First-principles data

PBEsol + Landauer transport run on interstitial C at the Σ27 35.4° asymmetric GB (1 -4 1)/(-11 -4 5) in fcc Ir, site 1 of 148, sorted from most to least stable with an ML potential, 1.06 solute atoms nm⁻² (remark: the same calculation in r2SCAN missed its lab check on pure metals' clean boundaries) finished: ΔRA relative to the clean boundary = 0.026 fΩ m², specific resistance = 0.637 fΩ m², mean electron reflectivity seen from the (1 -4 1) grain = 57.0 %, mean electron reflectivity seen from the (-11 -4 5) grain = 56.3 %, Landauer conductance per unit area = 0.8892 ×10¹⁵ S/m²
r2SCAN + Landauer transport run on bcc W Σ5 (310)[001] symmetrical tilt grain boundary containing Al, solute in place of W, solute density per area 6.3 nm⁻² (remark: this method missed its lab check on pure metals' clean boundaries; the solute changed the boundary's structure; may not be converged) finished: ΔRA relative to the clean boundary = 1.2 fΩ m², specific resistance = 2.33 fΩ m², average reflection probability R = 67.0 %, Landauer conductance per unit area = 0.2871 ×10¹⁵ S/m²